Relaxed structures from a DFT study of the In vacancy at the P core of the Lomer edge dislocation in InP (F-43m)

They can include metastable forms and reference structures, such as a clean host or a free molecule. Learned potentials proposed many of the starting structures, and made any amorphous part.

The defect in the dipole's cell (In279P280, charge -2, net moment 1 μB), relaxed in r2SCAN:
559
Lattice="20.6708 -20.9767 -2.0937 20.6722 20.9767 2.0832 0 0 16.707" pbc="T T T"
In 20.62 -18.748 -0.008
P 22.803 -17.261 -0.007
P 18.616 -17.206 -0.004
In 21.238 -12.777 -0.009
In 25.381 -12.809 -0.008
In 17.172 -12.659 -0.009
In 13.025 -12.571 -0.024
P 27.541 -11.361 -0.005
P 23.326 -11.267 -0.006
P 15.131 -11.195 -0.048
P 19.247 -11.213 -0.012
P 11.022 -11.08 -0.027
In 8.95 -6.902 -0.01
In 13.094 -6.902 -0.012
In 17.178 -6.842 -0.01
In 21.203 -6.739 -0.007
In 25.368 -6.729 -0.002
In 29.594 -6.659 0
In 33.794 -6.659 0.001
P 11.022 -5.525 -0.012
P 6.931 -5.424 -0.009
P 15.113 -5.425 -0.012
P 19.117 -5.238 -0.008
P 23.238 -5.223 -0.004
P 27.425 -5.17 0.004
P 35.963 -5.173 0
P 31.693 -5.07 0.006
In 9.652 -1.214 -0.01
In 12.393 -1.215 -0.011
In 1.555 -0.757 0.001
In 5.716 -0.836 -0.004
In 16.329 -0.837 -0.007
In 20.49 -0.757 -0.004
In 24.712 -0.717 0.004
In 38.678 -0.719 -0.003
In 29.007 -0.588 0.009
In 34.395 -0.616 0.004
In 15.172 -9.758 2.041
P 27.578 9.789 2.038
P 20.217 -20.204 2.084
In 23.102 -15.785 2.078
In 18.975 -15.746 2.079
P 21.086 -14.251 2.08
P 25.263 -14.318 2.08
P 17.088 -14.083 2.083
In 19.28 -9.76 2.075
In 23.359 -9.759 2.081
In 27.547 -9.805 2.083
In 11.021 -9.687 2.071
P 8.923 -8.322 2.067
P 13.119 -8.323 2.065
P 17.225 -8.298 2.059
P 25.448 -8.257 2.084
P 21.299 -8.226 2.078
P 29.617 -8.22 2.087
In 11.022 -4.117 2.078
In 7.061 -4.004 2.079
In 14.983 -4.005 2.076
In 18.901 -3.765 2.079
In 23.028 -3.731 2.083
In 27.289 -3.641 2.089
In 36.101 -3.646 2.086
In 31.693 -3.503 2.093
P 9.072 -2.568 2.078
P 12.972 -2.569 2.077
P 5.249 -2.273 2.083
P 16.795 -2.274 2.079
P 20.884 -2.22 2.081
P 25.056 -2.198 2.086
P 38.331 -2.199 2.08
P 29.376 -2.082 2.09
P 34.012 -2.089 2.094
In 8.492 2.016 2.083
In 13.555 2.015 2.082
In 4.174 2.193 2.085
In 17.875 2.193 2.081
In 22.105 2.229 2.083
In 26.287 2.29 2.087
In 37.122 2.285 2.08
P 11.024 3.206 2.085
P 6.435 3.611 2.086
P 15.613 3.61 2.084
P 19.918 3.715 2.086
P 24.112 3.77 2.087
P 28.045 4.108 2.104
P 35.361 4.102 2.094
In 8.94 8.005 2.087
In 13.106 8.005 2.087
In 17.335 8.167 2.085
In 21.478 8.2 2.082
In 25.541 8.321 2.082
In 29.685 8.414 2.062
P 11.023 9.594 2.09
P 15.175 9.615 2.089
P 19.389 9.708 2.084
P 23.466 9.766 2.078
In 25.536 14.138 2.078
In 17.349 14.246 2.09
In 21.512 14.238 2.084
P 23.597 15.741 2.081
P 19.477 15.754 2.086
In 33.144 2.931 2.185
In 30.325 3.051 2.251
In 31.654 5.405 3.904
In 13.064 -12.539 4.094
P 15.169 -11.16 4.131
In 17.174 -6.855 4.144
P 29.713 7.026 4.136
P 33.638 6.986 4.114
In 27.54 11.223 4.128
P 25.487 12.683 4.147
In 20.698 -18.761 4.172
P 22.854 -17.257 4.169
P 18.729 -17.2 4.174
In 21.253 -12.772 4.166
In 25.39 -12.806 4.168
In 17.192 -12.648 4.168
P 27.547 -11.357 4.171
P 23.339 -11.262 4.17
P 19.267 -11.204 4.166
P 11.021 -11.096 4.151
In 8.948 -6.915 4.157
In 13.095 -6.915 4.154
In 21.203 -6.74 4.166
In 25.369 -6.729 4.171
In 29.593 -6.658 4.175
In 33.794 -6.658 4.176
P 11.021 -5.537 4.159
P 6.932 -5.431 4.162
P 15.112 -5.433 4.158
P 19.112 -5.246 4.159
P 23.238 -5.224 4.169
P 27.424 -5.169 4.175
P 35.963 -5.172 4.173
P 31.693 -5.069 4.178
In 9.652 -1.216 4.168
In 12.393 -1.217 4.167
In 1.558 -0.759 4.173
In 5.716 -0.837 4.17
In 16.329 -0.838 4.167
In 20.488 -0.76 4.167
In 24.71 -0.717 4.169
In 38.681 -0.718 4.163
In 28.987 -0.62 4.185
In 34.411 -0.631 4.191
P 7.93 0.621 4.172
P 14.115 0.62 4.171
P 3.744 0.743 4.175
P 18.302 0.742 4.17
P 22.5 0.772 4.175
P 26.721 0.846 4.183
P 36.672 0.845 4.178
In 11.023 4.802 4.172
In 6.645 5.105 4.173
In 15.4 5.104 4.171
In 19.612 5.19 4.17
In 23.737 5.23 4.168
In 27.72 5.531 4.178
In 35.654 5.522 4.175
P 8.916 6.436 4.175
P 13.13 6.436 4.175
P 17.453 6.658 4.174
P 21.627 6.726 4.17
P 25.615 6.9 4.176
In 11.023 11.163 4.178
In 15.169 11.171 4.177
In 19.357 11.217 4.171
In 23.434 11.219 4.166
P 17.268 12.718 4.176
P 13.099 12.756 4.181
P 21.415 12.752 4.169
In 19.689 17.246 4.173
In 23.814 17.213 4.167
P 21.832 18.758 4.17
P 30.591 1.395 4.274
P 32.805 1.383 4.274
In 11.023 -9.689 6.236
In 15.197 -9.725 6.211
P 8.922 -8.323 6.244
P 13.122 -8.323 6.241
P 17.25 -8.275 6.236
In 11.022 -4.128 6.249
In 7.058 -4.01 6.25
In 14.986 -4.011 6.246
In 29.633 8.464 6.199
P 27.529 9.834 6.227
In 25.54 14.125 6.233
P 23.602 15.733 6.247
P 20.234 -20.21 6.259
In 23.123 -15.782 6.257
In 19.01 -15.735 6.257
P 25.278 -14.313 6.258
P 21.114 -14.241 6.259
P 17.117 -14.078 6.258
In 19.293 -9.754 6.252
In 23.368 -9.755 6.258
In 27.55 -9.803 6.26
P 25.454 -8.252 6.262
P 21.31 -8.219 6.256
P 29.618 -8.217 6.264
In 18.896 -3.778 6.251
In 23.024 -3.732 6.257
In 27.278 -3.653 6.268
In 36.111 -3.657 6.267
In 31.693 -3.513 6.272
P 9.073 -2.578 6.252
P 12.972 -2.579 6.25
P 5.249 -2.276 6.256
P 16.795 -2.277 6.253
P 20.876 -2.226 6.254
P 25.052 -2.198 6.258
P 38.336 -2.199 6.253
P 29.367 -2.102 6.272
P 34.02 -2.109 6.275
In 8.504 2.013 6.26
In 13.541 2.013 6.259
In 4.208 2.187 6.263
In 17.838 2.187 6.259
In 22.021 2.215 6.263
In 26.111 2.263 6.267
In 37.283 2.26 6.263
In 33.451 2.758 6.347
P 11.023 3.207 6.261
P 6.456 3.613 6.262
P 15.59 3.612 6.26
P 19.863 3.718 6.262
P 23.989 3.776 6.263
P 27.825 4.076 6.262
P 35.566 4.072 6.26
P 31.693 4.489 6.273
In 8.942 8.006 6.263
In 13.103 8.006 6.263
In 17.325 8.169 6.261
In 21.46 8.205 6.257
In 25.518 8.333 6.262
P 11.022 9.597 6.266
P 15.168 9.619 6.265
P 19.375 9.714 6.261
P 23.443 9.776 6.258
In 17.348 14.246 6.263
In 21.512 14.237 6.257
P 19.477 15.753 6.26
In 29.938 2.755 6.357
In 20.704 -18.763 8.345
P 22.86 -17.257 8.345
P 18.738 -17.198 8.345
In 21.267 -12.766 8.346
In 25.397 -12.804 8.347
In 17.208 -12.642 8.341
In 13.133 -12.432 8.302
P 27.552 -11.355 8.349
P 23.349 -11.257 8.349
P 19.282 -11.197 8.345
P 11.021 -11.085 8.329
P 15.233 -11.09 8.33
In 8.944 -6.911 8.329
In 13.101 -6.912 8.328
In 17.174 -6.858 8.337
In 21.204 -6.74 8.347
P 11.022 -5.54 8.337
P 6.929 -5.429 8.34
P 15.116 -5.43 8.336
P 19.112 -5.247 8.343
P 23.238 -5.222 8.348
In 9.652 -1.222 8.339
In 12.393 -1.223 8.338
In 5.723 -0.843 8.346
In 16.322 -0.844 8.343
In 20.475 -0.77 8.345
In 38.695 -0.732 8.345
P 7.935 0.618 8.347
P 14.11 0.617 8.345
P 18.291 0.739 8.346
P 22.482 0.765 8.35
P 36.694 0.841 8.35
In 11.023 4.803 8.35
In 15.391 5.105 8.349
In 19.594 5.193 8.349
In 23.707 5.242 8.346
In 27.695 5.506 8.341
In 35.691 5.506 8.337
P 21.602 6.735 8.349
P 25.598 6.9 8.35
P 29.595 7.13 8.328
P 33.79 7.128 8.321
In 19.348 11.221 8.349
In 23.42 11.226 8.345
In 27.511 11.263 8.308
P 25.459 12.71 8.329
P 21.403 12.759 8.348
In 19.693 17.244 8.348
In 23.82 17.201 8.34
P 21.84 18.752 8.343
In 25.368 -6.729 8.354
In 29.593 -6.659 8.356
In 33.794 -6.659 8.356
P 27.423 -5.168 8.362
P 35.964 -5.171 8.36
P 31.693 -5.07 8.362
In 1.569 -0.769 8.35
In 24.693 -0.732 8.351
In 28.961 -0.652 8.368
In 34.427 -0.653 8.368
P 3.753 0.74 8.35
P 26.695 0.841 8.354
P 30.578 1.37 8.439
P 32.807 1.369 8.428
In 6.654 5.106 8.351
In 31.692 5.806 8.374
P 8.921 6.439 8.352
P 13.125 6.439 8.352
P 17.439 6.662 8.351
In 11.022 11.165 8.356
In 15.165 11.174 8.354
P 17.261 12.724 8.354
P 13.097 12.76 8.358
P 20.229 -20.204 10.436
In 23.12 -15.783 10.433
In 19.007 -15.737 10.432
P 25.275 -14.314 10.435
P 21.111 -14.241 10.435
P 17.118 -14.074 10.43
In 19.288 -9.757 10.438
In 23.364 -9.757 10.441
In 27.548 -9.805 10.44
In 11.022 -9.657 10.398
In 15.194 -9.722 10.445
P 8.916 -8.309 10.425
P 13.128 -8.309 10.424
P 17.248 -8.274 10.44
P 25.451 -8.255 10.443
P 21.306 -8.222 10.439
P 29.618 -8.22 10.444
In 11.022 -4.125 10.423
In 7.061 -4.01 10.43
In 14.984 -4.011 10.426
In 18.895 -3.775 10.432
In 23.02 -3.735 10.439
P 9.073 -2.575 10.429
P 12.972 -2.576 10.428
P 5.251 -2.276 10.436
P 16.793 -2.277 10.433
P 20.875 -2.225 10.436
P 25.047 -2.201 10.444
P 38.339 -2.201 10.437
In 8.506 2.011 10.435
In 13.539 2.011 10.434
In 4.213 2.186 10.438
In 17.833 2.185 10.434
In 22.013 2.213 10.436
In 26.093 2.258 10.437
In 37.297 2.257 10.431
P 11.023 3.206 10.438
P 6.46 3.612 10.438
P 15.587 3.611 10.436
P 19.857 3.719 10.437
P 23.978 3.778 10.434
P 27.805 4.079 10.435
P 35.581 4.076 10.429
In 8.945 8.007 10.442
In 13.101 8.007 10.441
In 17.32 8.171 10.441
In 21.45 8.21 10.437
In 25.507 8.335 10.432
In 29.581 8.546 10.392
P 11.023 9.599 10.444
P 15.165 9.621 10.443
P 19.367 9.718 10.439
P 23.434 9.78 10.436
P 27.481 9.889 10.42
In 25.539 14.125 10.429
In 17.349 14.246 10.447
In 21.512 14.237 10.438
P 23.601 15.734 10.433
P 19.477 15.755 10.439
In 27.278 -3.649 10.456
In 36.109 -3.649 10.452
In 31.694 -3.509 10.454
P 29.368 -2.091 10.471
P 34.018 -2.092 10.47
In 29.913 2.767 10.497
In 33.472 2.766 10.486
P 31.693 4.481 10.492
In 20.686 -18.756 12.524
P 22.844 -17.256 12.522
P 18.713 -17.196 12.521
In 21.245 -12.775 12.529
In 25.384 -12.809 12.527
In 17.181 -12.657 12.526
In 13.062 -12.474 12.499
P 27.544 -11.36 12.528
P 23.332 -11.265 12.528
P 19.256 -11.21 12.527
P 15.178 -11.141 12.543
P 11.022 -11.041 12.499
In 8.949 -6.903 12.515
In 13.095 -6.903 12.513
In 17.179 -6.842 12.525
In 21.204 -6.739 12.527
In 25.367 -6.73 12.532
In 29.593 -6.66 12.533
In 33.794 -6.661 12.534
P 11.022 -5.527 12.517
P 6.931 -5.424 12.522
P 15.114 -5.426 12.518
P 19.118 -5.237 12.526
P 23.238 -5.222 12.529
P 27.424 -5.171 12.541
P 35.965 -5.176 12.535
P 31.693 -5.073 12.54
In 9.652 -1.219 12.517
In 12.393 -1.22 12.516
In 1.565 -0.763 12.53
In 5.721 -0.84 12.525
In 16.323 -0.841 12.522
In 20.479 -0.765 12.524
In 24.696 -0.728 12.532
In 38.693 -0.728 12.525
P 7.934 0.62 12.524
P 14.111 0.619 12.522
P 3.751 0.743 12.528
P 18.294 0.742 12.523
P 22.487 0.771 12.527
P 26.696 0.851 12.53
P 36.693 0.85 12.524
In 11.023 4.802 12.528
In 6.653 5.105 12.528
In 15.393 5.105 12.526
In 19.597 5.193 12.526
In 23.71 5.24 12.522
In 27.693 5.511 12.514
In 35.696 5.511 12.505
In 31.694 5.885 12.54
P 8.92 6.439 12.53
P 13.126 6.439 12.529
P 17.442 6.661 12.528
P 21.606 6.734 12.525
P 25.598 6.903 12.522
P 29.575 7.155 12.485
P 33.813 7.154 12.479
In 11.023 11.163 12.535
In 15.168 11.171 12.535
In 19.354 11.217 12.532
In 23.429 11.22 12.529
In 27.521 11.256 12.534
P 17.266 12.719 12.534
P 25.467 12.704 12.529
P 13.098 12.756 12.538
P 21.41 12.755 12.529
In 19.695 17.242 12.529
In 23.82 17.206 12.521
P 21.839 18.754 12.525
In 28.973 -0.614 12.559
In 34.416 -0.615 12.556
P 30.576 1.448 12.616
P 32.808 1.445 12.604
P 20.213 -20.203 14.61
In 23.075 -15.783 14.614
In 18.915 -15.74 14.618
P 21.045 -14.255 14.614
P 25.245 -14.321 14.613
P 16.992 -14.091 14.613
In 19.284 -9.757 14.612
In 23.361 -9.759 14.616
In 27.547 -9.806 14.616
In 11.022 -9.664 14.605
In 15.189 -9.716 14.618
P 8.922 -8.306 14.606
P 13.122 -8.306 14.605
P 17.244 -8.275 14.613
P 25.449 -8.258 14.618
P 21.303 -8.224 14.613
P 29.617 -8.222 14.62
In 11.022 -4.117 14.606
In 7.061 -4.004 14.61
In 14.984 -4.005 14.607
In 18.9 -3.765 14.613
In 23.026 -3.729 14.617
In 27.284 -3.642 14.627
In 36.108 -3.65 14.621
In 31.693 -3.507 14.626
P 9.072 -2.569 14.608
P 12.973 -2.569 14.607
P 5.249 -2.272 14.614
P 16.795 -2.273 14.611
P 20.882 -2.219 14.615
P 25.054 -2.195 14.623
P 38.334 -2.197 14.616
P 29.376 -2.086 14.639
P 34.015 -2.098 14.63
In 8.502 2.014 14.613
In 13.544 2.013 14.612
In 4.202 2.189 14.617
In 17.844 2.189 14.612
In 22.031 2.22 14.615
In 26.115 2.264 14.617
In 37.275 2.259 14.611
P 11.023 3.207 14.616
P 6.452 3.613 14.616
P 15.595 3.612 14.614
P 19.873 3.719 14.614
P 24.004 3.781 14.611
P 27.829 4.093 14.609
P 35.562 4.09 14.599
In 8.941 8.005 14.621
In 13.105 8.005 14.62
In 17.333 8.167 14.621
In 21.474 8.2 14.62
In 25.535 8.321 14.617
In 29.654 8.505 14.587
P 11.023 9.595 14.622
P 15.173 9.616 14.622
P 19.386 9.709 14.62
P 23.461 9.768 14.618
P 27.537 9.837 14.631
In 25.536 14.138 14.612
In 17.351 14.244 14.623
In 21.512 14.239 14.616
P 23.597 15.741 14.614
P 19.478 15.754 14.62
In 29.941 2.8 14.725
In 33.445 2.806 14.703
P 31.692 4.647 14.75
P 29.909 6.987 16.628
P 33.48 6.984 16.623
P 7.929 0.622 16.701
P 14.116 0.621 16.7
P 3.742 0.743 16.704
P 18.303 0.742 16.699
P 22.503 0.773 16.701
P 26.721 0.849 16.698
P 36.666 0.846 16.693
P 32.803 1.426 16.745
In 11.023 4.803 16.706
In 6.635 5.106 16.706
In 15.412 5.105 16.704
In 19.644 5.192 16.707
In 23.805 5.236 16.71
In 27.835 5.494 16.711
In 35.555 5.492 16.7
P 31.693 5.663 16.697
P 8.911 6.435 16.707
P 13.136 6.435 16.707
P 17.472 6.654 16.706
P 21.674 6.72 16.705
P 25.724 6.888 16.704
In 11.023 11.162 16.711
In 15.17 11.17 16.71
In 19.356 11.217 16.706
In 23.431 11.222 16.702
In 27.524 11.265 16.704
P 17.268 12.718 16.71
P 25.469 12.706 16.7
P 13.099 12.755 16.714
P 21.412 12.754 16.704
In 19.691 17.247 16.707
In 23.816 17.213 16.701
P 21.834 18.759 16.704
P 30.583 1.467 16.8
